Computed values

Calculations on LaNi9Si4 (space group I4/mcm) with GGA-PBE yield a largest atomic spin magnetic moment of 0.000 Bohr magnetons.